## Ti2NbAl5 in Pmm2, -1% biaxial strain in the (100) plane
DFT-PBE results
maximum distance from Al to its first-shell neighbors: 2.959 Å
perpendicular strain ε⊥ along the (100) normal: 0.885 %

## Ga2AlSb3 in #44, ε_[100] = -2%, uniaxial
DFT-PBEsol results
maximum distance from Al to its first-shell neighbors: 2.670 Å
average transverse strain: 0.487 %

## GaAlNP in Pmc21, +1.5% biaxial strain in the (001) plane
DFT-PBEsol results
maximum distance from Al to its first-shell neighbors: 1.907 Å
perpendicular strain ε⊥ along the (001) normal: -0.737 %

## ordered In0.5Al0.5N in #8, ε_biax = -0.8% in the (001) plane
DFT-PBEsol results
maximum distance from Al to its first-shell neighbors: 1.986 Å
perpendicular strain ε⊥ along the (001) normal: 0.669 %

## Al4TeSeP2 in #42
DFT-PBEsol results
maximum distance from Al to its first-shell neighbors: 2.676 Å

## Sc3In3AlN7 in #8, ε_biax = +1% in the (001) plane
DFT-r2SCAN results
maximum distance from Al to its first-shell neighbors: 2.220 Å
perpendicular strain ε⊥ along the (001) normal: -0.514 %

## YScAl2N4 in Cmmm
DFT-PBE results
maximum distance from Al to its first-shell neighbors: 2.238 Å

## Al2TaNbO8 in #8, ε_biax = -2% in the (001) plane
DFT-PBE results
maximum distance from Al to its first-shell neighbors: 1.939 Å
perpendicular strain ε⊥ along the (001) normal: 2.723 %

## Be5Fe2Al4 in #12, ε_biax = -3.6% in the (001) plane
DFT-PBE results
maximum distance from Al to its first-shell neighbors: 2.952 Å
perpendicular strain ε⊥ along the (001) normal: 1.837 %

## GaAl4Sb5 in Imm2, +1% uniaxial strain along [010]
DFT-PBEsol results
maximum distance from Al to its first-shell neighbors: 2.679 Å
average transverse strain: -0.260 %

## Al4PAs3 in Amm2, +2.25% biaxial strain in the (001) plane
DFT-PBE results
maximum distance from Al to its first-shell neighbors: 2.506 Å
perpendicular strain ε⊥ along the (001) normal: -2.194 %

## ordered Ga0.125Al0.875N in #8, at p = 2.5 GPa
DFT-PBEsol results
maximum distance from Al to its first-shell neighbors: 1.902 Å
volume change: -1.210 %

## γ-AlH3, ε_biax = -4.5% in the (010) plane
DFT-PBEsol results
maximum distance from Al to its first-shell neighbors: 1.792 Å
perpendicular strain ε⊥ along the (010) normal: 2.422 %

## Al3AgSn in #8, at p = 10 GPa
DFT-PBEsol results
maximum distance from Al to its first-shell neighbors: 3.046 Å
volume change: -10.08 %

## Cu2Al3 in Immm
DFT-PBEsol results
maximum distance from Al to its first-shell neighbors: 2.869 Å

## Mg2GaAl3O8 in #8, ε_[010] = +1.5%, uniaxial
DFT-PBEsol results
maximum distance from Al to its first-shell neighbors: 2.046 Å
average transverse strain: -0.548 %

## Pb2AlNbO6 in #25, ε_biax = +0.75% in the (001) plane
DFT (LDA) results
maximum distance from Al to its first-shell neighbors: 1.983 Å
perpendicular strain ε⊥ along the (001) normal: -0.694 %

## InGaAlSb3 in #44, ε_biax = -1% in the (100) plane
DFT-PBEsol results
maximum distance from Al to its first-shell neighbors: 2.674 Å
perpendicular strain ε⊥ along the (100) normal: 0.681 %

## MgInAlO4 in #74, ε_[001] = -1%, uniaxial
DFT-PBEsol results
maximum distance from Al to its first-shell neighbors: 1.995 Å
average transverse strain: 0.386 %

## TaCoAl in #65, at p = 1.5 GPa
DFT-PBEsol results
maximum distance from Al to its first-shell neighbors: 2.746 Å
volume change: -0.781 %

## Bi2FeAlO6 in #12, at p = 4 GPa
DFT-PBEsol results
maximum distance from Al to its first-shell neighbors: 1.889 Å
volume change: -2.435 %

## InAlNSb in #8, ε_biax = -1% in the (010) plane
DFT-PBEsol results
maximum distance from Al to its first-shell neighbors: 1.910 Å
perpendicular strain ε⊥ along the (010) normal: 0.703 %

## LaCoAl2 in #65, ε_biax = +2% in the (001) plane
DFT-PBE results
maximum distance from Al to its first-shell neighbors: 2.680 Å
perpendicular strain ε⊥ along the (001) normal: -3.343 %

## Mn4Al11 in #2, ε_biax = +3.6% in the (100) plane
DFT-PBE results
maximum distance from Al to its first-shell neighbors: 3.047 Å
perpendicular strain ε⊥ along the (100) normal: -1.669 %

## InGaAlP3 in #44, ε_biax = +3% in the (001) plane
DFT-PBE results
maximum distance from Al to its first-shell neighbors: 2.426 Å
perpendicular strain ε⊥ along the (001) normal: -2.954 %

## RuCuAl4 in P21/m, -3% uniaxial strain along [001]
DFT-PBEsol results
maximum distance from Al to its first-shell neighbors: 3.064 Å

## YScAlN3 in Amm2, at 4 GPa
DFT-r2SCAN results
maximum distance from Al to its first-shell neighbors: 2.269 Å
volume change: -2.448 %

## Al3BN4 in Pm, at 6 GPa
DFT-PBE results
maximum distance from Al to its first-shell neighbors: 1.942 Å
volume change: -2.625 %

## ordered AlP0.75As0.25 in #38, ε_biax = +1% in the (001) plane
DFT-PBE results
maximum distance from Al to its first-shell neighbors: 2.462 Å
perpendicular strain ε⊥ along the (001) normal: -0.979 %

## Al5InWO12 in #1, ε_biax = +1% in the (001) plane
DFT-PBE results
maximum distance from Al to its first-shell neighbors: 2.112 Å
perpendicular strain ε⊥ along the (001) normal: -1.197 %

## AlB2N3 in #42, at p = 1 GPa
r2SCAN+rVV10 results
maximum distance from Al to its first-shell neighbors: 1.791 Å
volume change: -2.419 %

## ordered Ga0.75Al0.25P in #38, ε_biax = -1.5% in the (001) plane
DFT-PBEsol results
maximum distance from Al to its first-shell neighbors: 2.349 Å
perpendicular strain ε⊥ along the (001) normal: 1.383 %